compound; system; functional; remark; result
fluorinated (0001)-oriented alpha-phase Al2O3, fluorine areal density 15.3×10¹⁴ cm⁻²; ligand transfer F* + SiCl3(CH3) → Cl* + SiFCl2(CH3), which hands Cl to a top Al atom (originally bonded to 3 O and 3 F), surface unit cell of 1.37 nm²; ωB97M-V//r²SCAN+rVV10; "r2SCAN+rVV10 missed its lab check on barriers; a higher saddle may lie on the way; a surface atom is also pulled from its site"; "E(TS) − E(adsorbed state) 3.01 eV; transition-state energy relative to the separated reactants 2.65 eV; reverse reaction barrier with the products still adsorbed 1.07 eV; overall barrier including desorption (largest rise from any state to a later one) 3.01 eV"
clean (001) surface of silicon with 2×1 periodicity; reaction Sn (adatom) + Si (top layer) → Sn (top layer) + Si (adatom) (an adatom's exchange into the top layer), surface cell area 2.36 nm²; r²SCAN+rVV10; "not checked against measurements; a bare dimer is flat rather than buckled in some state; a structure isn't fully relaxed; its electronic state is in doubt"; "energy barrier 1.20 eV; reverse barrier 1.01 eV; maximum uphill energy along the reaction pathway, from any state to any later one 1.24 eV"
clean (001) surface of silicon with 2×1 periodicity; "reaction AsH3(g) → AsH2* + H* (dissociative adsorption; AsH2 goes to the Si atom and H to the Ge atom) at the two atoms of one dimer (bare Si and bare Ge), surface cell area 2.36 nm²"; rev-vdW-DF2//r²SCAN+rVV10; r2SCAN+rVV10 missed its lab check on barriers; "barrier height referenced to the adsorbed state 0.72 eV; transition-state energy relative to the separated reactants -0.19 eV; reverse barrier 1.60 eV"
monoclinic HfO2(-111) with hydroxyl coverages of 2.3 OH/nm² (terminal) and 2.3 OH/nm² (bridging); reaction O-H* + MoOCl4 → O-MoOCl3* + HCl (first ligand exchange), surface cell area 1.31 nm²; HSE06-D3(BJ)//r²SCAN+rVV10; "r2SCAN+rVV10 missed its lab check on barriers; a lower path may exist"; "barrier height referenced to the adsorbed state 0.67 eV; transition-state energy relative to the separated reactants -1.19 eV; reverse activation barrier measured from the adsorbed final state 1.18 eV"
SiO2(101) surface (α-cristobalite) bearing 4.9 OH/nm² as single silanols; "reaction Hf-O-H* + SiH3(NiPr2) → Hf-O-SiH3* + HNiPr2 (next cycle's ligand exchange; following O-H* + HfCl4 → O-HfCl3* + HCl and then O-HfCl3* + H2O → O-HfCl2(OH)* + HCl and then O-HfCl2(OH)* + H2O → O-HfCl(OH)2* + HCl and then O-HfCl(OH)2* + H2O → O-Hf(OH)3* + HCl; the grafted Hf is bonded to one O and one OH of the surface), surface cell area 1.63 nm²"; HSE06-D3(BJ)//r²SCAN+rVV10; r2SCAN+rVV10 missed its lab check on barriers; "barrier height referenced to the adsorbed state 0.40 eV; transition-state energy relative to the separated reactants -0.44 eV; reverse activation barrier measured from the adsorbed final state 1.04 eV; overall energy barrier including desorption (largest rise from any state to a later one) 0.75 eV"
stepped H-covered Si(001)-(2×1) with SB steps of the nonrebonded type; "reaction BH3(g) + H* → BH2* + H2(g) (exchange with a surface group; the two bonds swap partners) at a surface Si atom at a step's edge, surface cell area 4.73 nm²"; HSE06-D3(BJ)//r²SCAN+rVV10; "not checked against measurements; a higher saddle may lie on the way; the saddle covers only a later part of the step"; "barrier height referenced to the adsorbed state 0.92 eV; transition-state energy relative to the separated reactants 0.01 eV; reverse activation barrier measured from the adsorbed final state 0.12 eV"
pristine Mo(110) surface; "reaction WCl4* → WCl3* + Cl* (further dissociation; following WCl5 → WCl4* + Cl*; the grafted W is bonded to four Mo of the surface), surface cell area 1.12 nm²"; r²SCAN+rVV10; not checked against measurements; energy barrier 0.17 eV
otherwise hydrogen-terminated Ge(110) surface; "reaction SiH2(g) → SiH2* (addition to dangling bonds; the Si atom bridges the two sites) at two bonded surface atoms (bare Ge and bare Ge), surface cell area 1.36 nm²"; r²SCAN+rVV10; "this method missed its lab check on barriers; no saddle was found"; activation barrier relative to the start of the reaction pathway 0.00 eV
β-Si3N4(0001) terminated with 6.0 NH2 and 6.0 NH groups per nm²; "reaction N-SiH2Cl* + H → N-SiHCl* + H2 (hydrogen abstraction by a radical; following N-H* + SiH2Cl2 → N-SiH2Cl* + HCl; the grafted Si is bonded to one NH of the surface), surface cell area 1.50 nm²"; RPBE//r²SCAN+rVV10; not checked against measurements; "barrier height referenced to the adsorbed state -0.04 eV; transition-state energy relative to the separated reactants 0.08 eV; reverse activation barrier measured from the adsorbed final state 0.85 eV; overall energy barrier including desorption (largest rise from any state to a later one) 0.12 eV"
4H-SiC(0001) with bilayer-height steps and H termination away from the reaction site; reaction PH3(g) → PH2* + H* (dissociative adsorption) at two neighbouring atoms of a step's edge (bare C and bare C), surface cell area 2.62 nm²; HSE06-D3(BJ)//r²SCAN+rVV10; "r2SCAN+rVV10 missed its lab check on barriers; a spin crossing wasn't calculated"; "barrier height referenced to the adsorbed state 0.10 eV; transition-state energy relative to the separated reactants -1.74 eV; reverse barrier 2.10 eV"
pristine GaN(10-10) surface; "etch step *GaCl + Cl2(g) → *GaCl-Cl + Cl (on 1 N) (Cl2 splitting its Cl-Cl bond; once the site has reacted with 1 Cl2), surface unit cell of 0.99 nm²"; rev-vdW-DF2//r²SCAN+rVV10; "not checked against measurements; a barrierless path may exist; a higher saddle may lie on the way; a lower path may exist; the saddle covers only a later part of the step"; "Ea from the initial state of the path 0.50 eV; transition-state energy relative to the separated reactants -2.15 eV"
TiN(111), with a full layer of O in the places of the next N, and H on one O in three; etch step *Ti + *OH + HF(g) → *Ti-F + H2O(g) (HF turning OH into H2O), surface unit cell of 0.93 nm²; RPBE//r²SCAN+rVV10; not checked against measurements; "E(TS) − E(adsorbed state) 1.98 eV; transition-state energy relative to the separated reactants 1.64 eV; reverse activation barrier relative to an intermediate 2.13 eV"
clean α-MoO3(010); ligand transfer O* + SO2Cl2 → O-SO2Cl* + Cl*, which hands Cl to a top Mo atom (originally bonded to 6 O), surface unit cell of 1.29 nm²; ωB97M-V//r²SCAN+rVV10; "not checked against measurements; a lower path may exist; the slab may be too thin"; "E(TS) − E(adsorbed state) 2.94 eV; transition-state energy relative to the separated reactants 2.53 eV; reverse barrier 1.95 eV; effective activation energy Ea,eff (largest uphill climb from any state to a later one) 2.94 eV"
(110)-oriented W with a (2×1) superstructure of O in threefold hollows (one O per two surface W atoms); reaction aniline → C6H6N* + H* (by C-H scission, on the surface's metal atoms), 1.13 nm² surface unit cell; optB88-vdW//r²SCAN+rVV10; r2SCAN+rVV10 missed its lab check on barriers; "surface reaction barrier starting from the adsorbed state 1.15 eV; transition-state energy relative to the separated reactants -0.15 eV"
amorphous InGaZnO4 with 6.9 OH/nm²; "reaction O-H* + O-SiH3* → (O)2SiH2* + H2 (later ligand exchange; following O-H* + SiH3(NiPr2) → O-SiH3* + HNiPr2; the grafted Si is bonded to one O of the surface), surface cell area 1.16 nm²"; RPBE//r²SCAN+rVV10; "r2SCAN+rVV10 missed its lab check on barriers; a higher saddle may lie on the way; may be largely strain; one patch of a glass that a learned potential made"; "energy barrier 1.40 eV; reverse activation barrier measured from the adsorbed final state 1.97 eV"
a-WO3 with 4.1 OH/nm² (W native oxide model); "reaction Ru(tmm)(CO)3 → C7H5O3Ru* + H* (by C-H scission; Ru(tmm)(CO)3 = tricarbonyl(trimethylenemethane)ruthenium), 1.46 nm² surface unit cell"; ωB97M-V//r²SCAN+rVV10; "r2SCAN+rVV10 missed its lab check on barriers; one patch of a glass that a learned potential made"; "surface reaction barrier starting from the adsorbed state 2.08 eV; transition-state energy relative to the separated reactants 1.34 eV"
bare (101) face of anatase-phase TiO2; "reaction MoO2Cl* → MoO2* + Cl* (further dissociation; following MoO2Cl2 → MoO2Cl* + Cl*; the grafted Mo is bonded to two O of the surface), surface cell area 1.16 nm²"; HSE06-D3(BJ)//r²SCAN+rVV10; not checked against measurements; "energy barrier 1.10 eV; reverse barrier 0.97 eV"
hydroxylated w-ZnO(0001) with 5.6 bridging OH nm⁻²; reaction O-H* + Hf(NMe2)4 → O-Hf(NMe2)3* + HNMe2 (Hf(NMe2)4 = tetrakis(dimethylamido)hafnium), 1.08 nm² surface unit cell; rev-vdW-DF2//r²SCAN+rVV10; "r2SCAN+rVV10 missed its lab check on barriers; crowded by its periodic images; includes a rearrangement of the surface; the polar slab has an unscreened field"; surface reaction barrier starting from the adsorbed state 0.35 eV
pristine Ta(110) surface; etch step ClF3(g) → Cl (on 3 Ta) + 3 F (each on 3 Ta) (ClF3 breaking its Cl-F bond), surface unit cell of 1.23 nm²; r²SCAN+rVV10; "not checked against measurements; no saddle was found"; Ea from the initial state of the path 0.00 eV